Formula & Method & Remark & Thermochemical threshold at 0 K [eV] \\
\hline
the gas-phase dissociative electron attachment e⁻ + TiCl(OH)2 → TiCl(OH)⁻ + OH & CCSD(T)//ωB97X-D3(BJ) & not checked against measurements & 4.29 \\
the gas-phase dissociative electron attachment e⁻ + SiEtCl → SiCl + C2H5⁻ & r²SCAN-D4//ωB97X-D3(BJ) & not checked against measurements & 3.12 \\